At the r2SCAN+rVV10 level, the reaction InCH3(g) + NH2* → NH(InH(CH3))* (insertion in a surface bond) at a surface Al atom on H/AlN(0001), with the reaction site excluded from the H coverage (H on three top atoms in four, a neighbouring Al bears H, 1.00 nm² cell) (remark: the surface rearranged as it relaxed) shows an interatomic distance of the newly created In-N bond in the reaction product of 2.01 angstrom and an interatomic distance of the newly created In-H bond in the reaction product of 2.02 angstrom.